formula  system  functional  remark  result
reaction Ru(Me-amd)2(CO)2* → Ru(Me-amd)2(CO)* + CO* on Ru(0001) precovered with 7.5 O per nm²  1.59 nm² cell, Me-amd: N,N'-dimethylacetamidinate  rev-vdW-DF2  this method missed its lab check on clean surfaces' barriers; the barrier may be far too high, as the path may not begin at the reactant's lowest pose  activation barrier from the adsorbed reactant 0.78 eV; energy of the transition state relative to the gas-phase reactant -2.73 eV
Σ3 (55-1)/(117)[1-10] asymmetric tilt grain boundary in fcc Cu  pulled along its normal at 0 K with the lateral lattice held, 53-site bicrystal 2.5 Å across at its narrowest with boundaries 13 Å apart, 450 eV cutoff, strain counted from the clean bicrystal's length, tension positive  DFT-PBEsol  -  normal stress (at 14.25% strain) 16.0 GPa
reaction Ni(tmeda)Cl2(g) + 3 SiH4(g) → NiSi2(s) + tmeda(g) + SiCl2(g) + 6 H2(g)  tmeda: tetramethylethylenediamine  r2SCAN+rVV10//rev-vdW-DF2  this method missed its lab check, putting depositions too far uphill  electronic reaction energy 0.06 eV; reaction free energy with each gas at 1 bar (200 °C) -2.64 eV; reaction free energy with each gas at 1 bar (300 °C) -3.14 eV; reaction free energy with each gas at 1 bar (400 °C) -3.65 eV
vitreous HfAl2O5  reaction Hf-O + NH3 → Hf-NH2 + H-O of one molecule with one Hf-O bond, at one 1.96 Å bond picked for a low product, with the attacked Hf bonded to 6 O, and the leaving O to 2 Hf at an angle of 139° to the bond, before the molecule comes  r2SCAN+rVV10  a learned potential made the glass  Bader charge of the attacked Hf 2.63 e; Bader charge of the leaving O -1.24 e